[SevenNet-0 (machine-learned potential)] V4HfSiN2 [P-6m2, #187] (remark: doubtful: the cell is unstable against strain in DFT): shear modulus (Hill average) = 40.73 GPa, Young's modulus (Hill average) = 113.6 GPa, elastic constant C11 = 226.8 GPa, elastic constant C12 = 143.4 GPa, elastic constant C13 = 157.4 GPa, elastic constant C33 = 247.1 GPa
[MACE-MPA-0 (machine-learned potential)] Sr2In6Sn [P-3m1, #164]: shear modulus (Hill average) = 4.67 GPa, Young's modulus (Hill average) = 13.29 GPa, elastic constant C11 = 35.69 GPa, elastic constant C12 = 29.58 GPa, elastic constant C13 = 23.52 GPa, elastic constant C33 = 39.62 GPa
[PET-OMat-S (machine-learned potential)] Fe2Ir4Cu3 [C2/m]: shear modulus (Hill average) = 93.46 GPa, Young's modulus (Hill average) = 223.7 GPa, Poisson's ratio (Hill average) = 0.197, longitudinal speed of sound in a polycrystal = 4.046 km/s, transverse speed of sound in a polycrystal = 2.487 km/s, elastic Debye temperature = 346.8 K
[PET-OMAD-S (machine-learned potential)] TiCuPd [P6/mmm]: shear modulus (Hill average) = 32.39 GPa, Young's modulus (Hill average) = 90.84 GPa, elastic constant C11 = 243.2 GPa, elastic constant C12 = 173.0 GPa, elastic constant C13 = 73.10 GPa, elastic constant C33 = 276.9 GPa
[PET-OMat-S (machine-learned potential)] barium digermanate [C2/m, #12]: shear modulus (Hill average) = 53.46 GPa, Young's modulus (Hill average) = 136.6 GPa, Poisson's ratio (Hill average) = 0.278, longitudinal speed of sound in a polycrystal = 5.481 km/s, transverse speed of sound in a polycrystal = 3.041 km/s, elastic Debye temperature = 428.7 K
[MACE-MPA-0 (machine-learned potential)] Rh4CoNiZn6 [I4/mmm]: shear modulus (Hill average) = 66.09 GPa, Young's modulus (Hill average) = 173.2 GPa, elastic constant C11 = 266.1 GPa, elastic constant C12 = 58.95 GPa, elastic constant C13 = 128.6 GPa, elastic constant C33 = 205.9 GPa
[PET-OMat-S (machine-learned potential)] Pt2NiAg3 [C2/m, #12]: shear modulus (Hill average) = 50.30 GPa, Young's modulus (Hill average) = 135.8 GPa, Poisson's ratio (Hill average) = 0.349, longitudinal speed of sound in a polycrystal = 3.990 km/s, transverse speed of sound in a polycrystal = 1.919 km/s, elastic Debye temperature = 256.8 K
[PBEsol] Ti4VAl3 [I4/mmm, #139]: shear modulus (Hill average) = 49.62 GPa, Young's modulus (Hill average) = 132.0 GPa, elastic constant C11 = 230.7 GPa, elastic constant C12 = 35.56 GPa, elastic constant C13 = 122.6 GPa, elastic constant C33 = 140.1 GPa
[r2SCAN] AlPO4 [Cmcm]: shear modulus (Hill average) = 105.7 GPa, Young's modulus (Hill average) = 252.4 GPa, Poisson's ratio (Hill average) = 0.194, longitudinal speed of sound in a polycrystal = 8.906 km/s, transverse speed of sound in a polycrystal = 5.486 km/s [experiment: AlPO4 (berlinite, P3121): shear modulus = 33 GPa (single crystal, 298 K, isotropic average); AlPO4 (α-quartz type, P3121): Poisson's ratio = 0.09 (298 K, Hill average from single-crystal constants, ultrasonic pulse), longitudinal speed of sound = 5.29 km/s (298 K, Hill average from single-crystal constants, ultrasonic pulse), transverse speed of sound = 3.55 km/s (298 K, Hill average from single-crystal constants, ultrasonic pulse)]
[PET-OMat-S (machine-learned potential)] Co2PdPt2 [C2/m, #12]: shear modulus (Hill average) = 75.60 GPa, Young's modulus (Hill average) = 198.8 GPa, Poisson's ratio (Hill average) = 0.315, longitudinal speed of sound in a polycrystal = 4.352 km/s, transverse speed of sound in a polycrystal = 2.263 km/s, elastic Debye temperature = 314.2 K
[MACE-MPA-0 (machine-learned potential)] Y3PS2 [C2/c, #15]: shear modulus (Hill average) = 53.47 GPa, Young's modulus (Hill average) = 132.4 GPa, highest zone-centre vibration of the computed cell = 310.0 cm⁻¹, energy relative to the Immm order = -1.451 meV/atom, Poisson's ratio (Hill average) = 0.238, longitudinal speed of sound in a polycrystal = 5.819 km/s
[PET-MAD-S 1.6+D3(BJ) (machine-learned potential)] ordered Mg0.4Hg0.2Zn0.4Te [I-4m2, #119]: shear modulus (Hill average) = 16.77 GPa, Young's modulus (Hill average) = 44.44 GPa, elastic constant C11 = 69.24 GPa, elastic constant C12 = 20.92 GPa, elastic constant C13 = 35.26 GPa, elastic constant C33 = 58.51 GPa
[PBEsol] Pb3CaO4 [Cmmm]: shear modulus (Hill average) = 46.07 GPa, Young's modulus (Hill average) = 120.2 GPa, Poisson's ratio (Hill average) = 0.305, longitudinal speed of sound in a polycrystal = 4.236 km/s, transverse speed of sound in a polycrystal = 2.244 km/s, elastic Debye temperature = 293.5 K
[PET-MAD-S 1.6 (machine-learned potential)] In5CuSe6S2 [R3m]: shear modulus (Hill average) = 23.44 GPa, Young's modulus (Hill average) = 62.54 GPa, elastic constant C11 = 99.91 GPa, elastic constant C12 = 45.75 GPa, elastic constant C13 = 40.14 GPa, elastic constant C33 = 113.9 GPa
[PET-MAD-S 1.6 (machine-learned potential)] Hf2CTe [P6_3/mmc, #194]: shear modulus (Hill average) = 104.5 GPa, Young's modulus (Hill average) = 250.8 GPa, elastic constant C11 = 265.9 GPa, elastic constant C12 = 61.57 GPa, elastic constant C13 = 77.18 GPa, elastic constant C33 = 295.7 GPa
[PET-OMat-S (machine-learned potential)] Ag4CuNiSn2 [Pm, #6]: shear modulus (Hill average) = 20.92 GPa, Young's modulus (Hill average) = 57.72 GPa, Poisson's ratio (Hill average) = 0.380, longitudinal speed of sound in a polycrystal = 3.401 km/s, transverse speed of sound in a polycrystal = 1.498 km/s, elastic Debye temperature = 193.5 K
[PET-OMAD-S+D3(BJ) (machine-learned potential)] BiI2 [C2/m]: shear modulus (Hill average) = 9.49 GPa, Young's modulus (Hill average) = 24.84 GPa, Poisson's ratio (Hill average) = 0.309
[PET-OMAD-S (machine-learned potential)] Tl2PbSe3 [C2/m, #12]: shear modulus (Hill average) = 10.32 GPa, Young's modulus (Hill average) = 28.81 GPa, Poisson's ratio (Hill average) = 0.396, longitudinal speed of sound in a polycrystal = 2.617 km/s, transverse speed of sound in a polycrystal = 1.087 km/s, elastic Debye temperature = 122.0 K
[PET-MAD-S 1.6 (machine-learned potential)] HfTa3C2 [C2/m]: shear modulus (Hill average) = 118.8 GPa, Young's modulus (Hill average) = 301.1 GPa, Poisson's ratio (Hill average) = 0.267, longitudinal speed of sound in a polycrystal = 5.088 km/s, transverse speed of sound in a polycrystal = 2.868 km/s, elastic Debye temperature = 391.5 K
[rev-vdW-DF2] TeAsI [C2/m, #12]: shear modulus (Hill average) = 7.78 GPa, Young's modulus (Hill average) = 20.78 GPa, energy relative to the P3m1 structure = 12.61 meV/atom, Poisson's ratio (Hill average) = 0.336, hole mass (harmonic mean over directions) = 0.717 m_e
[PET-OMat-S (machine-learned potential)] Cr2TaWN4 [P3]: shear modulus (Hill average) = 46.18 GPa, Young's modulus (Hill average) = 127.9 GPa, highest zone-centre vibration of the computed cell = 700.7 cm⁻¹, energy relative to the P3m1 order = -0.585 meV/atom, Poisson's ratio (Hill average) = 0.384, longitudinal speed of sound in a polycrystal = 5.093 km/s
[PBEsol+U] Sr3MgO4 [Pm-3m, #221]: shear modulus (Hill average) = 65.13 GPa, Young's modulus (Hill average) = 161.0 GPa, elastic constant C11 = 199.1 GPa, elastic constant C12 = 52.86 GPa, elastic constant C44 = 60.29 GPa
[PET-OMat-S (machine-learned potential)] Co2PdPtNi5 [P-1, #2], ordered P-1 structure with 100% unlike-atom pairs: shear modulus (Hill average) = 86.17 GPa, Young's modulus (Hill average) = 223.3 GPa, highest zone-centre vibration of the computed cell = 268.1 cm⁻¹, energy relative to the Cm order = -0.494 meV/atom, Poisson's ratio (Hill average) = 0.296, longitudinal speed of sound in a polycrystal = 5.192 km/s
[r2SCAN] CdHg5S2Te4 [P3m1, #156]: shear modulus (Hill average) = 13.51 GPa, Young's modulus (Hill average) = 36.72 GPa, elastic constant C11 = 66.01 GPa, elastic constant C12 = 33.72 GPa, elastic constant C13 = 29.73 GPa, elastic constant C33 = 73.11 GPa